Simulation summary

BiIrP (No. 14), (110) surface plane, 8.6 Å film by PBEsol -> computed energy gap 0.00 eV
GaNiPdMn (No. 119), (100) surface plane, 5.7 Å film by r2SCAN -> mean nearest-neighbour distance 2.515 Å, geometric slab thickness excluding atomic radii 4.164 Å, shortest interatomic distance 2.417 Å